Calculated properties

Gd$_{3}$Cu$_{2}$CmO$_{8}$ (P4mm, tetragonal) by hybrid DFT (HSE06) -> calculated least direct gap 2.37 eV
Cs3Pb2CuF9 (C2/m) by hybrid DFT (HSE06) -> calculated least direct gap 3.67 eV, calculated band gap with spin-orbit coupling 3.63 eV
K2Li12Te7 (P-3) by hybrid DFT (HSE06) -> calculated least direct gap 3.07 eV, calculated band gap with spin-orbit coupling 2.90 eV, calculated least direct gap with spin-orbit coupling 3.00 eV
Rb$_{3}$Sc$_{2}$CrTe$_{6}$ (C2/m, monoclinic) by r2SCAN+rVV10 -> calculated least direct gap 0.92 eV, calculated band gap with spin-orbit coupling 0.52 eV
Rb4CaBr6 (R-3c) by hybrid DFT (HSE06) -> calculated least direct gap 5.54 eV, calculated band gap with spin-orbit coupling 5.37 eV, calculated least direct gap with spin-orbit coupling 5.37 eV
Cs3Ag2HP4O14 (P-1) by hybrid DFT (HSE06) -> calculated least direct gap 2.41 eV
RbAgZrTe$_{3}$ (P2$_{1}$/m, monoclinic) by r2SCAN+rVV10 -> calculated least direct gap 0.39 eV, calculated band gap with spin-orbit coupling 0.19 eV
C$_{6}$H$_{16}$F$_{6}$N$_{2}$OTi (P-1, triclinic) by r2SCAN+rVV10 -> calculated least direct gap 4.71 eV
Li$_{4}$MgTeO$_{6}$ (C2, monoclinic) by hybrid DFT (HSE06) -> calculated least direct gap 5.69 eV, calculated band gap with spin-orbit coupling 5.39 eV, calculated least direct gap with spin-orbit coupling 5.69 eV
InTe$_{2}$ (C2/m, monoclinic) by hybrid DFT (HSE06) -> calculated least direct gap 0.09 eV, calculated band gap with spin-orbit coupling 0.11 eV, calculated least direct gap with spin-orbit coupling 0.11 eV
MgAl$_{2}$Si$_{6}$O$_{16}$ (P1, triclinic) by DFT (r2SCAN) -> calculated least direct gap 5.51 eV
Cs2NaGdP2 (Ibam) by hybrid DFT (HSE06) -> calculated least direct gap 1.97 eV
Ba$_{4}$RhRe$_{2}$O$_{12}$ (R3m, rhombohedral) by hybrid DFT (HSE06) -> calculated least direct gap 0.76 eV
NaBa$_{2}$AlP$_{3}$ (C2/m, monoclinic) by hybrid DFT (HSE06) -> calculated least direct gap 0.85 eV, calculated band gap with spin-orbit coupling 0.85 eV
MgFe$_{2}$(PO$_{4}$)$_{2}$ (P1, triclinic) by hybrid DFT (HSE06) -> calculated least direct gap 3.39 eV
C15H14O2 (P-1) by hybrid DFT (HSE06) -> calculated least direct gap 4.00 eV, calculated band gap with spin-orbit coupling 3.89 eV